Hf2Cu5Zn5 in Pmmm; r²SCAN; L* (CIELAB colour): 81; CIELAB a* (+ red, − green): 0.00; yellowness (b*): 13; CIELAB chroma C*: 13
La2Cu4AuGa3 in P-4m2; r²SCAN; L* (CIELAB colour): 80; CIELAB a* (+ red, − green): 7; yellowness (b*): 5; CIELAB chroma C*: 9
EuC2 in I4/mmm; r²SCAN; L* (CIELAB colour): 42; CIELAB a* (+ red, − green): 14; yellowness (b*): 14; CIELAB chroma C*: 20
Au4GaAl in P4/mmm; r²SCAN; L* (CIELAB colour): 86; CIELAB a* (+ red, − green): -1; yellowness (b*): 5; CIELAB chroma C*: 5
Mg5ZnGa6 in Immm; r²SCAN; L* (CIELAB colour): 91; CIELAB a* (+ red, − green): 0.00; yellowness (b*): 0.00; CIELAB chroma C*: 0.00
LaIrPt in Imma; r²SCAN; L* (CIELAB colour): 81; CIELAB a* (+ red, − green): 2; yellowness (b*): 6; CIELAB chroma C*: 6
Sc2AuGe in P2_1/m; r²SCAN; L* (CIELAB colour): 75; CIELAB a* (+ red, − green): 0.00; yellowness (b*): 2; CIELAB chroma C*: 2
Sr2PdPt2 in C2/c; r²SCAN; L* (CIELAB colour): 73; CIELAB a* (+ red, − green): 1; yellowness (b*): 3; CIELAB chroma C*: 4
Zr4RhPd in P4/mmm; r²SCAN; L* (CIELAB colour): 82; CIELAB a* (+ red, − green): 1; yellowness (b*): 3; CIELAB chroma C*: 3
Y3Rh2PtSn3 in P-62m; r²SCAN; L* (CIELAB colour): 76; CIELAB a* (+ red, − green): -1; yellowness (b*): 3; CIELAB chroma C*: 3
Ta3Nb2Fe2 in I4/mmm; r²SCAN; L* (CIELAB colour): 83; CIELAB a* (+ red, − green): 0.00; yellowness (b*): 5; CIELAB chroma C*: 5
Y2Sc3S4 in P-3m1; r²SCAN; L* (CIELAB colour): 76; CIELAB a* (+ red, − green): 4; yellowness (b*): 19; CIELAB chroma C*: 20
Tb3Cu4Ge4 in Immm; r²SCAN; L* (CIELAB colour): 73; CIELAB a* (+ red, − green): 4; yellowness (b*): -2; CIELAB chroma C*: 4
IrPdZnGa in P4mm; r²SCAN; L* (CIELAB colour): 75; CIELAB a* (+ red, − green): 2; yellowness (b*): 8; CIELAB chroma C*: 8
WRu5Ga4 in P4/mmm; r²SCAN; L* (CIELAB colour): 75; CIELAB a* (+ red, − green): -3; yellowness (b*): 1; CIELAB chroma C*: 3
TiPt5Ga in P4/mmm; r²SCAN; L* (CIELAB colour): 84; CIELAB a* (+ red, − green): -2; yellowness (b*): -4; CIELAB chroma C*: 4
CaPd4Bi2 in P4_2/mnm; r²SCAN; L* (CIELAB colour): 81; CIELAB a* (+ red, − green): 3; yellowness (b*): 9; CIELAB chroma C*: 9
Ti4Bi2P in I4/mcm; r²SCAN; L* (CIELAB colour): 76; CIELAB a* (+ red, − green): 2; yellowness (b*): 6; CIELAB chroma C*: 7
Pd2RhSe2 in Ibam; r²SCAN; L* (CIELAB colour): 80; CIELAB a* (+ red, − green): -1; yellowness (b*): 3; CIELAB chroma C*: 3
Mg13Ir3 in R-3c; r²SCAN; L* (CIELAB colour): 78; CIELAB a* (+ red, − green): -1; yellowness (b*): 0.00; CIELAB chroma C*: 1
In8Sn2Bi in C2/m; r²SCAN; L* (CIELAB colour): 94; CIELAB a* (+ red, − green): 0.00; yellowness (b*): 0.00; CIELAB chroma C*: 0.00
Pd12CuBi3 in P4/mmm; r²SCAN; L* (CIELAB colour): 85; CIELAB a* (+ red, − green): -1; yellowness (b*): 2; CIELAB chroma C*: 2
NiRh4Ga3 in Pmmm; r²SCAN; L* (CIELAB colour): 79; CIELAB a* (+ red, − green): 0.00; yellowness (b*): 4; CIELAB chroma C*: 4
YMg2Sn2 in P4/mmm; r²SCAN; L* (CIELAB colour): 81; CIELAB a* (+ red, − green): -2; yellowness (b*): 5; CIELAB chroma C*: 5